| Formula | Symmetry | Functional | Remark | Energy of formation [eV/atom] |
|---|---|---|---|---|
| CdHgSeTe | I-4m2 | MACE-MPA-0 (machine-learned potential) | - | -0.37 |
| AgCd2AlTe4 | Amm2 | PBE+D4 | doubtful: it includes the strain energy of another functional's geometry | -0.28 |
| CuGaAsBr | I212121 | MACE-MPA-0 (machine-learned potential) | - | -0.26 |
| PtNi3Ge2Si2 | P4mm | r²SCAN | doubtful: it includes the strain energy of another functional's geometry | -0.30 |
| CrZr3N4 | R-3m | PBE | - | -1.41 |
| NiAg | P-6m2 | LDA | doubtful: it includes the strain energy of another functional's geometry | 0.33 |
| Pd4Se | P-421c | SCAN | doubtful: it includes the strain energy of another functional's geometry | -0.17 |
| Ta2Nb2CN3 | P4/mmm | PBEsol | doubtful: it includes the strain energy of another functional's geometry | -1.10 |
| Mg2SnCdO4 | P4/mmm | MACE-MPA-0 (machine-learned potential) | - | -1.70 |
| In3Sn | Cmmm | PBE | - | 0.01 |
| WMoO6 | Pmm2 | LDA | doubtful: it includes the strain energy of another functional's geometry | -2.37 |
| Be2TaVP2 | P-6m2 | LDA | doubtful: it includes the strain energy of another functional's geometry | -0.28 |
| MnHg2S3 | I-4m2 | PBEsol | - | -0.30 |
| Cs2Ga2Br3F3 | R3m | PET-MAD-S 1.6 (machine-learned potential) | - | -2.05 |
| GeCdZn4O6 | Cm | LDA | doubtful: it includes the strain energy of another functional's geometry | -1.38 |
| Sn3N4 | I-43d | PET-OMAD-S (machine-learned potential) | - | 0.20 |
| Y2CoGa8 | P4/mmm | SevenNet-0 (machine-learned potential) | - | -0.50 |
| SiGe5C2 | P3m1 | rev-vdW-DF2 | - | 0.43 |
| AgInOS | R3m | MACE-MPA-0 (machine-learned potential) | - | -0.61 |
| TiWO5 | I4mm | PBE | doubtful: it includes the strain energy of another functional's geometry | -2.41 |
| VCo2 | P-3m1 | LAK | doubtful: it includes the strain energy of another functional's geometry | 0.19 |
| CoPtSi4 | P4/mmm | PBEsol | doubtful: it includes the strain energy of another functional's geometry | -0.55 |
| InScAl2N4 | P-42m | SevenNet-0 (machine-learned potential) | - | -1.06 |
| SnC | P3m1 | PET-OMat-S (machine-learned potential) | doubtful: it includes the strain energy of another functional's geometry | 1.20 |